{"compound": "hexagonal plutonium(III) chloride (PuCl3)", "space_group": "P63/m", "method": "PBEsol+SOC", "magnetic moment [μ_B/atom]": 1.17}
{"compound": "orthorhombic GaCo3", "space_group": "Cmcm", "system": "FM spin arrangement", "method": "HSE06", "remark": "doubtful: the cell isn't fully relaxed", "density of electronic states g(E) within roughly 0.2 eV on either side of the Fermi level [states/eV per atom]": 0.302, "spin polarisation of the electronic states near the Fermi level [%]": -21.59, "largest local spin magnetic moment μ_spin [Bohr magnetons]": 2.218}
{"compound": "triclinic C16Co2F24Se8", "space_group": "P-1", "method": "LDA", "remark": "doubtful: it includes the strain energy of another functional's geometry", "ΔHf [eV per atom]": -1.08}
{"compound": "monoclinic Al3Ga3P2Sb4", "space_group": "Cm", "method": "PET-OMAD-S (machine-learned potential)", "ΔHf [eV per atom]": -0.19}
{"compound": "monoclinic C2F6Se", "space_group": "P21/m", "system": "in the C2F6S lattice", "method": "HSE06+D3(BJ)", "computed minimum direct band gap [eV]": 2.068}
{"compound": "C6H6N2O4S", "space_group": "Cc", "system": "at 1.5 GPa", "method": "rVV10", "remark": "doubtful", "hole eff. mass (directional harmonic avg.) [m₀]": 2.575}
{"compound": "Ni8N", "space_group": "Fm-3m", "method": "rMS-RPBEl", "density of electronic states g(E) within roughly 0.2 eV on either side of the Fermi level [states/eV per atom]": 1.133, "spin polarisation of the electronic states near the Fermi level [%]": -45.11, "largest local spin magnetic moment μ_spin [Bohr magnetons]": 0.771}
{"compound": "orthorhombic Ga2CuBa", "space_group": "Cmcm", "method": "HSE06", "computed energy gap [eV]": 0.00}
{"compound": "orthorhombic Cu2Sr2O5", "space_group": "Pbam", "system": "+2.4% strain applied along the [100] axis", "method": "HSE06", "remark": "doubtful", "computed minimum direct band gap [eV]": 0.803}
{"compound": "monoclinic SnIrTe4", "space_group": "C2/m", "system": "P2/m chemical order, 0% hetero-pairs", "method": "HSE06", "computed energy gap [eV]": 0.00}
{"compound": "trigonal Sn2TiO6", "space_group": "P-31m", "system": "P-31m chemical order, 33% hetero-pairs", "method": "MACE-MPA-0 (machine-learned potential)", "cell volume per atom [Å³ per atom]": 11.7}
{"compound": "La2Co2PbGe3Si2", "space_group": "Iba2", "method": "r²SCAN", "computed energy gap [eV]": 0.00}
{"compound": "tetragonal Co5NbTi4", "space_group": "P4/mmm", "method": "PBEsol", "density of electronic states g(E) within roughly 0.2 eV on either side of the Fermi level [states/eV per atom]": 1.003, "spin polarisation of the electronic states near the Fermi level [%]": 9.74, "largest local spin magnetic moment μ_spin [Bohr magnetons]": 0.724}
{"compound": "Ti3PtS8", "space_group": "P-3m1", "method": "HSE06+D3", "cell volume per atom [Å³ per atom]": 19.5}
{"compound": "monoclinic Ga2Zn2La3", "space_group": "C2/m", "method": "r²SCAN", "density of electronic states g(E) within roughly 0.2 eV on either side of the Fermi level [states/eV per atom]": 0.628}
{"compound": "InAl6As3Sb4", "space_group": "R3m", "method": "MACE-MPA-0 (machine-learned potential)", "cell volume per atom [Å³ per atom]": 27.7}
{"compound": "Ti2Fe", "space_group": "Fd-3m", "method": "PBEsol", "cell volume per atom [Å³ per atom]": 14.1}
{"compound": "monoclinic Fe2Rb6O5", "space_group": "Cm", "method": "r²SCAN", "magnetic moment [μ_B/atom]": 0.00}
{"compound": "triclinic Zn3Mg3S5Se", "space_group": "P1", "system": "+1.2% strain applied along the [100] axis", "method": "r²SCAN", "computed energy gap [eV]": 3.19}
{"compound": "orthorhombic molybdenum diphosphide (MoP2)", "space_group": "Cmc21", "system": "P = 12 GPa", "method": "r²SCAN", "distance from molybdenum to the furthest atom in its first coordination sphere [angstrom]": 2.455, "volumetric change [%]": -5.732}
{"compound": "rhombohedral potassium hexaiodotellurate(IV) (K2TeI6)", "space_group": "R-3", "method": "r2SCAN+D3(BJ)", "average electron effective mass [m₀]": 0.53}
{"compound": "orthorhombic Co3Cr", "space_group": "Pmmn", "method": "r²SCAN", "remark": "doubtful", "cell volume per atom [Å³ per atom]": 11.1}
{"compound": "tetragonal AlCu3Te4", "space_group": "I-42m", "system": "+1% strain applied along the [001] axis", "method": "PBEsol", "computed energy gap [eV]": 0.00}
{"compound": "monoclinic Mn8CaSrAs4", "space_group": "P2/m", "method": "r²SCAN", "remark": "doubtful: the cells may be in different spin or electronic states, so their differences needn't come from the stated change", "magnetic moment [μ_B/atom]": 1.83}